compound, space group, case, functional, remark, result
a-InZnO (In:Zn = 5:1), -, "In atom (neighbours O at 2.03, 2.09, 2.13, 2.16 and 2.23 Å; H at 2.03 Å; nearest metal In at 3.17 Å; 2.03 Å from the defect) at interstitial H (charge 0; as H on metal; nearest metals In at 2.0 Å, In at 2.1 Å, Zn at 3.1 Å, In at 3.2 Å and In at 3.5 Å)", r²SCAN, a learned potential made the glass; the structure isn't a minimum in HSE06; this form is never the stable one in HSE06, site-projected s spin magnetisation (PAW sphere) -0.012 electrons; p contribution to the atom's net spin in its projector augmented-wave (PAW) sphere -0.006 electrons; d spin density integrated over the atom's PAW sphere 0.021 electrons
InGaZnO4:Ge (R3m) at a doping concentration of 7.7×10²⁰ cm⁻³ (6.25% of Ga replaced), -, "crystalline, Ga and Zn in distinct layers, ordered neutral dopants, lattice constants fixed at pristine r2SCAN values, SOC neglected", TASK on r2SCAN geometries, not checked against measurements, EF − EC (undoped host with the same number of electrons in jellium) 0.925 eV
a-HfO2 (6.7 OH/nm²), -, "reaction Hf(NMe2)4 → HfC8H24N4(H)* (in which the surface's O-H bond parts, with what it took from the surface in brackets; Hf(NMe2)4 = tetrakis(dimethylamido)hafnium) at a full inhibitor layer of bis(dimethylamino)dimethylsilane (bound by SiMe2(NMe2)2 + H* → SiC4H12N* + C2H7N; 1.7 per nm²), 1.19 nm² periodic slab, gas held at 10 Pa", transition-state theory on ωB97M-V//r2SCAN+rVV10, not checked against measurements; one patch of a glass that a learned potential made; with estimated vibrations, "log10 of the first-order rate constant for reaction of the adsorbed species, in s⁻¹, at 250 °C 3.6"
amorphous In-Ga oxide (In:Ga = 2:1), -, "Ga atom (neighbours O at 1.83, 1.85 and 1.88 Å; H at 1.60 Å; nearest metal Ga at 3.10 Å; 1.6 Å from the defect) at an O vacancy holding one H (charge 0; as H on metal; the missing O was bonded to 2 In and 2 Ga; nearest metals Ga at 1.9 Å, Ga at 2.1 Å, In at 2.2 Å, In at 2.6 Å and Ga at 3.4 Å)", HSE06 on r2SCAN geometries, a learned potential made the glass; it may ionize in a larger cell; this form is never the stable one in HSE06, site-projected s spin magnetisation (PAW sphere) 0.019 electrons; p contribution to the atom's net spin in its projector augmented-wave (PAW) sphere 0.024 electrons; d spin density integrated over the atom's PAW sphere 0.003 electrons
solid Hf(C5H5)2(CH3Se)2 (CH3Se has SMILES C[Se-]), -, "molecular crystal, space group P41212, 4 formula units per primitive cell", rev-vdW-DF2, "this method missed its lab check on differences between like compounds; melting and decomposition are ignored; this method overstates metal-organics' vapor pressures, on average over tenfold; this functional's sublimation energies depend on the pseudopotentials", common logarithm of the equilibrium vapor pressure in Pa at 25 °C -5.7; common logarithm of the equilibrium vapor pressure in Pa at 150 °C 0.6; common logarithm of the equilibrium vapor pressure in Pa at 200 °C 2.2; common logarithm of the equilibrium vapor pressure in Pa at 250 °C 3.5; sublimation temperature T_sub at a vapour pressure of 1 mmHg 470 K
gas-phase reaction CH3CH2OH + Si(O)(OSiH3)3 → CH2CH2OH + Si(OH)(OSiH3)3, -, "second reactant: a molecular model of a non-bridging oxygen, which is an Si-O radical; surface modeled: silica", transition-state theory with Eckart tunneling on PBE0-D3(BJ)//ωB97X-D3(BJ), "not checked against measurements; overstated, as the saddle lies below the reactants", log₁₀ of the rate coefficient in cm³ molecule⁻¹ s⁻¹ at 100 °C in the high-pressure limit -13.0; log₁₀ of the rate coefficient in cm³ molecule⁻¹ s⁻¹ at 200 °C in the high-pressure limit -13.7; log₁₀ of the rate coefficient in cm³ molecule⁻¹ s⁻¹ at 300 °C in the high-pressure limit -14.1; log₁₀ of the rate coefficient in cm³ molecule⁻¹ s⁻¹ at 400 °C in the high-pressure limit -14.4
beta-Si3N4, P63/m, "Hf on Si's site next to Si on N's site, charge +3, Cs symmetry, local vibrational mode: the highest of 3 found about its light atoms, mainly a stretch of N-Si", HSE06 at r2SCAN's lattice, further local modes may be missing; may lie within the host's longitudinal optical band, harmonic frequency ω 1152 cm^-1
adsorbate-free Ge-terminated Si(001) surface with 2×1 periodicity, -, "reaction Ga (adatom) + Ge (top layer) → Ga (top layer) + Ge (adatom) (an adatom's exchange into the top layer), 2.36 nm² surface cell", transition-state theory on rev-vdW-DF2//r2SCAN+rVV10, not checked against measurements, log10(k/s⁻¹) at 400 °C 6.8; log10(k/s⁻¹) at 600 °C 8.1; log10(k/s⁻¹) at 800 °C 9.0; log10(k/s⁻¹) at 1000 °C 9.5
C, Fd-3m, "copper on a lattice site, q = -1, spin state 2S = 2", PBEsol (partly with r2SCAN force constants) + T-matrix, "not checked against measurements; leaves out scattering by the defect's spin or reorientation; rough, as its spin state depends on the k-points", resonant frequency of phonon–defect scattering 6.0 THz
"loss of one H atom from adsorbed CH3CCH2 to the Ni/Si-terminated NiSi(111) surface, leaving CH3CCH* and H*", -, -, r2SCAN+rVV10//rev-vdW-DF2, the same calculation in rev-vdW-DF2 missed its lab check, "forward barrier Ea,fwd, referenced to the adsorbed reactant 1.42 eV"
hydroxylated α-cristobalite SiO2(101) with 4.9 single silanols per nm², -, "etch step (*CH2)2(*O)SiF + HF(g) + HF(g) → (*CH2)(*O)SiF2 + *CH3 + HF(g) (HF breaking the Si-C back bond, with a second HF as the proton's relay; CH2 in place of two of the site's O neighbours), 1.63 nm² surface cell", r2SCAN+rVV10, -, "zero-point correction to the activation barrier from the adsorbed state -0.12 eV; ZPE correction to the transition-state energy (vs. separated reactants) 0.04 eV; zero-point-energy correction to the reactant co-adsorption energy before reaction 0.16 eV; zero-point energy correction to the reaction energy, from separated reactants to separated products 0.12 eV"
TiO2 in the rutile structure with La on 2 of the Ti sites and 1 O site left vacant in 8 formula units, -, "most stable structure found, P1 symmetry, monodomain (101) film epitaxially constrained to SnO2, axes referred to ideal rutile, evaluated at fixed strain and 0 K", LDA, the same calculation in r2SCAN+rVV10 missed its lab check; the rutile cell is probably only metastable; the rutile cell is partly reconstructed; for one orientation of the dopants; undoped rutile TiO2 comes out much too soft, mean static dielectric constant ε0 22.0; zero-frequency dielectric constant for E ⊥ film plane 26.9; static relative permittivity along the a axis 21.3; static permittivity in the b direction 20.0; εc(0) 24.6
single Al atom on freestanding pristine monolayer 1T-HfS2, -, -, RPBE on r2SCAN+rVV10 geometries, the same calculation in r2SCAN+rVV10 missed its lab check, "binding energy at the most stable site, relative to the free atom (positive = bound) 2.05 eV"
"loss of one H atom from adsorbed CH3 to the Al/Co-terminated CoAl(110) surface, leaving CH2* and H*", -, -, harmonic transition-state theory on r2SCAN+rVV10//rev-vdW-DF2, the same calculation in rev-vdW-DF2 missed its lab check on barriers; the slab's lower magnetic state isn't used, "log10 of the forward rate coefficient in s⁻¹ at 200 °C 9.5; log10 of the forward rate coefficient in s⁻¹ at 300 °C 10.2; log10 of the forward rate coefficient in s⁻¹ at 400 °C 10.6; log10 kb (s⁻¹ per site, unit coverages) at 300 °C 6.8"
neutral complex [MoO2(C2H5O2)(OH)(H2O)] in water, -, "distorted octahedral, singlet, ligand bound by 1 alcohol O and 1 alcohol OH, protonated at coordinated alcohol O; ligand, in any protonation state: ethylene glycol", ωB97M-V/SMD//B3LYP-D4 with no outer waters, -, highest occupied molecular orbital (HOMO) energy -10.444 eV; lowest virtual orbital energy εL (possibly a diffuse state) 0.220 eV; Gibbs energy of solvation in a continuum solvent -143.6 kJ/mol; dipole moment 14.25 D
low-density a-InGaZnO4 model with ρ = 5.53 g·cm⁻³, -, "In atom (bonded to 6 O; 3.79 Å from the defect) at an O vacancy (charge 0; the missing O was bonded to 1 In, 1 Ga and 1 Zn; nearest metals Zn at 2.2 Å, In at 2.2 Å, Ga at 2.6 Å, Zn at 3.2 Å and Zn at 3.3 Å)", r²SCAN, not checked against measurements; a learned potential made the glass; it may ionize in a larger cell; with the core hole its sign may differ, initial-state In 1s core-level binding energy shift relative to the In average in the defect-free film -0.47 eV; initial-state ΔBE(In 1s) vs. the same atom without the defect -0.25 eV
MoOBr3 on the Si-terminated (110) surface of Mo3Si, -, -, rev-vdW-DF2, "this method missed its lab check on binding energies; some starts fell apart, so it may be short-lived", "ΔG_ads (harmonic approximation, 200 °C, 10 Pa) -2.02 eV; ΔG_ads (harmonic approximation, 300 °C, 10 Pa) -1.70 eV; ΔG_ads (harmonic approximation, 400 °C, 10 Pa) -1.39 eV"
(100) surface of β-ZrF4, -, "ligand transfer F* + HI → I* + HF, which hands I to a top Zr atom (originally bonded to 6 F), 1.54 nm² surface cell", r2SCAN+rVV10, -, TS Bader partial charge on the reacting Zr atom 2.84 e; TS Bader partial charge on the reacting F atom -0.69 e; TS Bader partial charge on the reacting H atom 0.34 e; TS Bader partial charge on the reacting I atom -0.25 e
non-crystalline In–Ga–Zn oxide with [In]:[Ga]:[Zn] = 2:2:1, -, "Zn atom (bonded to 4 O; 3.56 Å from the defect) at interstitial H (charge +1; as a hydroxyl; nearest metals Ga at 2.4 Å, In at 2.6 Å, In at 2.7 Å, In at 3.0 Å and Ga at 3.3 Å)", HSE06 on r2SCAN geometries, "such values missed their lab check; a learned potential made the glass; includes a lasting rearrangement of the glass; the sign means little, as η is near 1", ⁶⁷Zn NMR quadrupolar coupling parameter C_Q -19.5 MHz
nickel silicide (NiSi2), Fm-3m, "free-standing 0.62 nm thick (111) film, atomic layers: 6, termination: Si on Ni (both surfaces), as-cut outer layer spacing: 0.78 Å, adsorbate: F (ordered, top surface), coverage: 8 atoms/nm², temperature: 300 K, current direction: [10-1]", PBEsol on rescaled r2SCAN geometries, not checked against measurements, ballistic conductance per unit width for a Fermi level shift of -0.2 eV 7.42 G₀/nm; ballistic conductance per unit width for a Fermi level shift of -0.1 eV 6.93 G₀/nm; ballistic conductance per unit width for a Fermi level shift of +0.1 eV 3.97 G₀/nm; ballistic conductance per unit width for a Fermi level shift of +0.2 eV 3.46 G₀/nm
clean AlAs(110), -, "band of the symmetric C-H stretch of CH3 bonded to C (3 modes per cell) at the reacting site after the step AsH2C(CH3)3(g) → AsHC(CH3)3* + H* (at two bonded surface atoms (bare Al and bare As)), 1.4 nm² cell", r2SCAN+rVV10, the product may have lower forms, "ω_harm (lowest mode of the band) 2973 cm^-1; position of the band's highest-lying mode in the harmonic approximation 2989 cm^-1; harmonic IR band position for out-of-plane polarization 2988 cm^-1; infrared absorption wavenumber (harmonic approx., in-plane field) 2979 cm^-1"
amorphous MoO3 with 4.1 OH/nm² (model of the native oxide on Mo), -, "reaction MoF6 → MoF5* + F* (with one of the surface's OH pulled off it and onto the Mo, so that the unit has no bond to the surface), 1.46 nm² supercell", ωB97M-V//r2SCAN+rVV10, "r2SCAN+rVV10 missed its lab check on barriers; from a constrained structure, not a true saddle; one patch of a glass that a learned potential made", activation energy from the adsorbed state 0.24 eV; apparent activation energy relative to the separated reactants 0.00 eV
the gas-phase dissociative electron attachment e⁻ + SeF → Se⁻ + F, -, -, B2GP-PLYP-D3(BJ)//ωB97X-D3(BJ), not checked against measurements, thermochemical onset at 0 K 1.41 eV
"electron-induced fragmentation of gas-phase HCl into H⁺, a neutral chlorine atom and 2 outgoing electrons", -, -, B2GP-PLYP-D3(BJ)//ωB97X-D3(BJ), not checked against measurements, thermochemical onset at 0 K 17.83 eV